{"compound": "MoWS₄", "system": "free-standing 2D crystal", "method": "DFT-PBE", "VBM depth below vacuum [eV]": 5.81}
{"compound": "SrPbTi2O6", "space_group": "Imm2", "method": "DFT-PBE", "electron effective mass [m₀]": 0.82}